Calculated properties

With DFT (PBEsol), we obtain for Cl segregant at the coincidence interface between Cu(111) and β-Si₃N₄(0001) (A = 0.50 nm² per solute, coincidence lattice of 9:1 surface meshes, azimuthal rotation 0°, Si₃N₄ strained by -0.3% and -0.3%) (remark: the same calculation in r2SCAN missed its lab check; an idealized interface, with no sites tried inside the Si3N4; the conductor would break within itself first; the fracture surfaces are metastable; includes a transfer of charge that parted faces wouldn't have) a Rice-Wang change in the work of separation per solute atom (negative if embrittling) (solute on the Si3N4 fracture surface) of -2.03 eV. Calculations on B_Se in zincblende zinc monoselenide with HSE06 hybrid DFT yield a zero phonon line (electron capture at charge 0) of 1.29 eV, a relaxation energy (electron capture at charge 0) of 1.24 eV, a mean phonon energy (electron capture at charge 0) of 16 meV, a lower bound on the Huang Rhys factor (electron capture at charge 0) of 78.8 and a classical barrier to nonradiative capture (electron capture at charge 0) of 0.00 eV. With HSE06 hybrid DFT, we obtain for interstitial Na in rutile TiO2 (space group P42/mnm) (remark: a lower state may be missing; this method missed its lab check on levels) an emission width at 300 K (hole capture at charge 0) of 0.64 eV. Calculations on NH3 adsorbed on bare Ru(0001) surface (at a gas pressure of 10 Pa, in a 1.01 nm² simulation cell) with transition-state theory on rev-vdW-DF2//r2SCAN+rVV10 (remark: this method missed its lab check on desorption) yield a log10 of the equilibrium fractional coverage by the intact molecule, ignoring reactions (250 °C) of -0.7. With r2SCAN on HSE06 geometries, we obtain for P on N's site next to a vacancy of N in wurtzite GaN (space group P63mc) (charge 0, spin 1/2, about Cs symmetry, nucleus: Ga with 4 N at 1.94 to 1.96 Å, 5.57 Å from the atom with the most spin, mean of 2 alike) (remark: the isotropic part lacks core polarization; in a test radical the isotropic part was over 25% off the all-electron value) an isotropic ⁶⁹Ga hyperfine coupling a of 42.0 MHz and an axial ⁶⁹Ga hyperfine coupling b (A∥ = a + 2b) of 1.83 MHz. With PBE0-D3(BJ), we obtain for the gas-phase reaction SiBr3CH3 → SiBr2CH2 + HBr (remark: the same calculation in ωB97M-V missed its lab check on main-group barriers; the saddle lies below the separated products) an activation enthalpy at 298 K (one step) of 313.7 kJ/mol and an activation entropy at 298 K and 1 bar (one step) of 22 J/(mol K). Calculations on the gas-phase reaction Ag(nacnac) → Ag + nacnac (nacnac: N,N'-dimethyl-2,4-pentanediiminato) with a collision-limit estimate on CCSD(T)//PBE0-D3(BJ) (remark: not checked against measurements) yield a log10 of an upper bound on the high-pressure rate constant in s⁻¹ (200 °C) of -6.7, a log10 of an upper bound on the high-pressure rate constant in s⁻¹ (300 °C) of -2.5 and a log10 of an upper bound on the high-pressure rate constant in s⁻¹ (400 °C) of 0.5. With r2SCAN with semicore states, we obtain for a Zn atom (bonded to 4 O at 1.90 to 2.03 Å) (the higher in coupling of 2 such) in a-In–Ga–Zn–O with cation ratio In:Ga:Zn = 1:1:2 (quenched structure 1, no defects) (remark: such values missed their lab check; a learned potential made the glass) a quadrupole coupling C_Q of ⁶⁷Zn of 20.9 MHz. Calculations on the gas-phase reaction Sn(dmamp)2 + HF → SnF(dmamp) + Hdmamp (dmamp: 1-dimethylamino-2-methyl-2-propoxo) with r2SCAN-D4//PBE0-D3(BJ) (remark: not checked against measurements; the saddle lies below the separated products; the reactants first form a complex; the barrier from the reactants' complex may be much higher) yield an activation enthalpy at 298 K (one step, from separated reactants) of -40.6 kJ/mol. With rev-vdW-DF2//r2SCAN+rVV10, we obtain for GaCl3 adsorbed on Si(100)-(2×1), with one H on each dimer atom (coverage 0.85 per nm², intact) (remark: not checked against measurements; counts from the monomer, though the vapour can be largely dimers; at best metastable, as a reacted form is lower in r2SCAN+rVV10) an adsorption energy (negative if bound) of -0.60 eV. Calculations on hexagonal Zr-Ir compound Zr₅Ir₃ (space group P6₃/mcm) (geometry optimized at the r²SCAN level) with r2SCAN+SOC + Boltzmann transport with a constant mean free path (remark: not checked against measurements) yield a transverse orbital magnetoresistance Δρ/ρ (averaged over three axes, with field times mean free path at 100 T nm) of 3.9 %, a transverse orbital magnetoresistance Δρ/ρ (averaged over three axes, with field times mean free path at 1000 T nm) of 85 %, a longitudinal orbital magnetoresistance Δρ/ρ (averaged over three axes, with field times mean free path at 100 T nm) of 1.7 % and a longitudinal orbital magnetoresistance Δρ/ρ (averaged over three axes, with field times mean free path at 1000 T nm) of 26 %. Calculations on Co_Al in wurtzite aluminium nitride (space group P6₃mc) (most stable configuration of each charge state) with r2SCAN meta-GGA (remark: not checked against measurements) yield a relaxation volume (charge +1, Fermi level at the valence band top) of 1.3 Å³, a relaxation volume (charge +1, Fermi level at the conduction band bottom) of 8.1 Å³, a slope of the formation energy with tensile biaxial strain in the (001) plane (charge +1, Fermi level at the valence band top) of 73 meV/% and a slope of the formation energy with tensile strain under uniaxial stress along [100] (charge +1, Fermi level at the valence band top) of 26 meV/%.